compound  symmetry  case  method  remark  result
La2Cr2CSi2  I4/mmm, No. 139  (100) slab, 9.9 Å film  DFT-PBEsol  -  electronic DOS in a window of about ±0.2 eV centered on the Fermi energy 0.819 states/eV per atom; spin polarisation in the vicinity of the Fermi level -6.35 %; maximum local spin moment 1.229 μB
Cu7Zn2Ga2  Imm2, No. 44  (010) slab, 5.4 Å film  hybrid DFT (HSE06)  doubtful  electronic DOS in a window of about ±0.2 eV centered on the Fermi energy 0.344 states/eV per atom
MgTi2Mo  P4/mmm, No. 123  -  optPBE-vdW  -  electronic DOS in a window of about ±0.2 eV centered on the Fermi energy 1.100 states/eV per atom; average Fermi velocity 2.509 10⁵ m/s; isotropic shear modulus μ (Hill approximation) 29.84 GPa; VRH Young's modulus 80.77 GPa; elastic constant C11 188.4 GPa; elastic constant C12 83.15 GPa
In3Cu2Co2Sb3  P3m1  (11-20) surface, 4.1 Å film  BEEF-vdW  -  electronic DOS in a window of about ±0.2 eV centered on the Fermi energy 0.749 states/eV per atom
Sr2IrZn  R3m  (11-20) surface, 19.5 Å film  DFT-PBEsol  -  electronic DOS in a window of about ±0.2 eV centered on the Fermi energy 0.647 states/eV per atom
V2Rh3  Immm, No. 71  (010) slab, 7.1 Å film  HISS  -  electronic DOS in a window of about ±0.2 eV centered on the Fermi energy 0.492 states/eV per atom
Zr2Mo2C3  R3m  (11-20) surface, 6.3 Å film  hybrid DFT (HSE06)  -  electronic DOS in a window of about ±0.2 eV centered on the Fermi energy 0.451 states/eV per atom
ordered HfSe0.5Te1.5  Pm, No. 6  2D slab, 2 layers  r²SCAN+D3(BJ)  -  electronic DOS in a window of about ±0.2 eV centered on the Fermi energy 0.108 states/eV per atom
MnCo2Al  -  slab model of the (110) surface, about 10 Å thick  DFT-PBEsol  -  electronic DOS in a window of about ±0.2 eV centered on the Fermi energy 0.895 states/eV per atom; spin polarisation in the vicinity of the Fermi level 36.53 %; maximum local spin moment 3.007 μB
SrCoSi  P4/nmm, No. 129  (100) slab, 7.7 Å film  DFT-PBEsol  -  electronic DOS in a window of about ±0.2 eV centered on the Fermi energy 0.774 states/eV per atom
Fe5CoNi4  -  slab model of the (110) surface, about 8 Å thick ({310} on the underlying tetragonal axes)  DFT-PBEsol  -  electronic DOS in a window of about ±0.2 eV centered on the Fermi energy 0.974 states/eV per atom; spin polarisation in the vicinity of the Fermi level -57.66 %; maximum local spin moment 2.978 μB
In2AlPAs2  P-3m1, No. 164  -  r²SCAN+SOC  -  electronic DOS in a window of about ±0.2 eV centered on the Fermi energy 0.460 states/eV per atom
Th2Ge  I4/mcm  -  DFT-PBEsol  -  electronic DOS in a window of about ±0.2 eV centered on the Fermi energy 0.731 states/eV per atom
RuZn4  I4/m, No. 87  (110) slab, 4.4 Å film  DFT (r2SCAN)  -  electronic DOS in a window of about ±0.2 eV centered on the Fermi energy 0.525 states/eV per atom
Ti4MnIr  P4/mmm, No. 123  -  hybrid DFT (HSE06)  -  electronic DOS in a window of about ±0.2 eV centered on the Fermi energy 0.681 states/eV per atom; spin polarisation in the vicinity of the Fermi level -3.79 %; maximum local spin moment 0.152 μB
ScZr2Co  -  (100) film, about 9 Å thick (on the ordered crystal's own axes), with Ir for the outermost Co  DFT-PBEsol  -  electronic DOS in a window of about ±0.2 eV centered on the Fermi energy 1.295 states/eV per atom; spin polarisation in the vicinity of the Fermi level -1.16 %; maximum local spin moment 0.043 μB
CaLa2Te3  P-3m1, No. 164  (10-10) slab, 15.5 Å film  DFT (r2SCAN)  -  electronic DOS in a window of about ±0.2 eV centered on the Fermi energy 0.584 states/eV per atom
CaAu2Al  R-3m  -  HSEsol  -  electronic DOS in a window of about ±0.2 eV centered on the Fermi energy 0.376 states/eV per atom; average Fermi velocity 9.400 10⁵ m/s
BaMg2AuZn  I4mm, No. 107  -  DFT (r2SCAN)  -  electronic DOS in a window of about ±0.2 eV centered on the Fermi energy 0.669 states/eV per atom
LaNiGe  P4/nmm, No. 129  (100) slab, 10.5 Å film  DFT-PBEsol  -  electronic DOS in a window of about ±0.2 eV centered on the Fermi energy 0.888 states/eV per atom
GeSiCSn  Pmm2, No. 25  (010) slab, 16.9 Å film  DFT-PBEsol  doubtful  electronic DOS in a window of about ±0.2 eV centered on the Fermi energy 0.245 states/eV per atom
InAl2  P-3m1  -  DFT (LDA)  -  electronic DOS in a window of about ±0.2 eV centered on the Fermi energy 0.417 states/eV per atom; average Fermi velocity 13.19 10⁵ m/s
Sr2MgIn2  P4/mbm, No. 127  -  hybrid DFT (HSE06)  -  electronic DOS in a window of about ±0.2 eV centered on the Fermi energy 0.578 states/eV per atom
MgY3Pd2CuAl2  Amm2, No. 38  (010) slab, 12.3 Å film  vdW-DF-C09  -  electronic DOS in a window of about ±0.2 eV centered on the Fermi energy 0.672 states/eV per atom